Computed values

## gaseous ZnCl, name: zinc monochloride
ωB97M-V//ωB97X-D3(BJ) results
zinc 4s content of the orbital containing the added electron in the relaxed negative ion: 68 %
chlorine 3p content of the orbital containing the added electron in the relaxed negative ion: 24 %
proportion of the added electron's orbital lying outside the occupied shells of the free atoms at the optimized anion geometry: 7 %
RMS radius of the excess-electron orbital in the relaxed anion: 2.1 Å

## the reaction P2* → 2 P* on Al-terminated Al3Ti(110)
RPBE//rev-vdW-DF2 results
E_TS − E_IS, with the adsorbed reactant as initial state: 0.48 eV

## gas-phase reaction vtms → Si(CH2)(CH3)2 + C2H4, vtms: vinyltrimethylsilane, SiC5H12
r2SCAN-D4//PBE0-D3(BJ) results
remark: the same calculation in ωB97M-V missed its lab check on main-group barriers
ΔH‡(298 K), single step: 334.4 kJ mol⁻¹

## W(NtBu)2(NMe2)2 adsorbed on fluorinated α-Al2O3(0001), with 15.3 bridging F per nm², coverage 0.73 per nm², intact
r2SCAN+rVV10 results
minimum nonbonded H(ads)···F(surf) distance: 2.54 Å

## (100)-oriented Si slab with a 2×1 reconstruction and every dimer atom singly terminated by Br, one impact of a neutral 15 eV Ar atom, incident along the normal, aimed at a point 0.1 Å from the middle of the widest gap between the top atoms, on a line that passes 1.90 Å from Si 1.2 Å below the top and 0.15 Å from Si 2.5 Å below the top, slab at 0 K, at the moment of the greatest force on the projectile
PBEsol on r2SCAN geometries results
remark: not checked against measurements; one trajectory, not a mean
potential energy relative to the slab at rest and the projectile at infinity: 8.30 eV

## Ir_Mo in free-standing monolayer 2H-MoS2
r2SCAN+rVV10 results
remark: such values missed their lab check
transition level ε(-/0) measured from the VBM: 1.45 eV
transition level ε(-/0) measured down from the CBM: 0.32 eV
(0/-1) transition level referenced to vacuum: -4.71 eV

## zero-bias junction of w-Al0.67Sc0.33N(0001) with Ti-terminated TiN(111) on both sides, 8 cation planes thick, ordered alloy with zigzag chains of the rarer cation, rock-salt TiN strained to fit the film, abrupt single-domain model, with 1/3 N removed for each outermost cation at its top interface, at the top electrode
RPBE on r2SCAN+rVV10 geometries results
remark: the same calculation in r2SCAN+rVV10 missed its lab check; the electrode is strained by up to 5.6%; includes any change in the interface's bonding
change in electron Schottky barrier height on polarization reversal (P away from minus toward the electrode): -0.15 eV

## pristine (100) surface of TiN, reaction MoO2Br2 → MoO2Br* + Br*, 1.16 nm² cell, gas at 10 Pa
transition-state theory on optB88-vdW//r2SCAN+rVV10 results
remark: r2SCAN+rVV10 missed its lab check on sticking probabilities
activation energy for reaction out of the adsorbed state from the Arrhenius equation at 250 °C: 0.64 eV
log10(k/s⁻¹) from the adsorbed state at 250 °C: 6.4
log10 of the rate constant of the reverse reaction in s⁻¹ at 250 °C: 10.9
lg(r_f / s⁻¹) per site, reverse reaction excluded, T = 250 °C: 4.1

## bond scission of adsorbed CHNH2 that gives CNH2* and H* on molybdenum (111)
optB88-vdW//rev-vdW-DF2 results
remark: not checked against measurements
reaction energy with each species adsorbed separately: -0.58 eV

## dissociative electron attachment to gas-phase IrF2(OH) yielding F⁻ and IrF(OH)
PBE0-D3(BJ)//ωB97X-D3(BJ) results
remark: not checked against measurements
thermochemical threshold at 0 K: 0.22 eV

## B4 ZnO, nitrogen-copper pair (N_O–Cu_Zn), charge +2, spin 1, about Cs symmetry, nucleus: O with 4 Zn at 1.92 to 2.02 Å, 3.93 Å from the atom with the most spin
PBEsol on HSE06 geometries results
remark: rough, as it's sensitive to the k-mesh
¹⁷O Fermi contact term: -5.61 MHz
oxygen-17 anisotropic hyperfine constant b, defined by A∥ = a + 2b: -0.27 MHz

## a-In–Ga–Zn–O with cation ratio In:Ga:Zn = 1:1:2, Ga atom (bonded to 4 O at 1.83 to 1.88 Å), defect-free, quenched sample 6
HSE06 on r2SCAN geometries results
remark: such values missed their lab check; a learned potential made the glass
NQCC C_Q for Ga-71: -11.3 MHz

## a 2-atom Ag cluster on α-cristobalite SiO2(101) with 4.9 F per nm², lowest form found, unreacted with the surface
HSE06+D3(BJ)//r2SCAN+rVV10 results
remark: the same calculation in r2SCAN+rVV10 missed its lab check
binding energy per atom relative to isolated adatoms (positive = bound): 0.75 eV
dissociation energy for loss of one atom as an isolated adatom: 1.50 eV
E_bind per atom, free-atom reference (positive = stable): 1.00 eV

## non-polar orthorhombic (Pbcn) HfO2, clamped to the polar phase's (001) plane at 0% biaxial strain, in its own lowest orientation
r2SCAN results
remark: not checked against measurements
smallest of the three pseudocubic lattice parameters: 5.030 Å
intermediate edge length of the pseudocubic cell: 5.247 Å
largest pseudocubic lattice parameter: 5.639 Å

## 6.25% Ge-substituted polar orthorhombic ZrO2 (Pca21) with layer-by-layer dopant filling of adjacent cation planes normal to b, stress-free, Zr30Ge2O64 cell, uniform polarization reversal through the tetragonal structure
PBEsol results
remark: the same calculation in r2SCAN+rVV10 missed its lab check; real films switch at far lower fields
forward-switching intrinsic E_c, from the steepest gradient of the energy–polarization path: 10.0 MV/cm
intrinsic coercive field for backward switching, from the steepest slope of the energy path: 10.0 MV/cm

## SiO2 film on a relaxed Si0.5Ge0.5(001) substrate, Ge atom (bonded to 3 Si at 2.38 to 2.39 Å and 1 Ge at 2.45 Å; 2.5 Å into the Si0.5Ge0.5 from the interface) in a stack
r2SCAN ΔSCF on HSE06 geometries results
remark: atoms' shifts narrowly missed their lab check; one small model of the interface; the alloy is an ordered stand-in
Ge 2p core-electron binding energy shift (ΔCEBE), with the Si0.5Ge0.5 interior average set to zero: -0.16 eV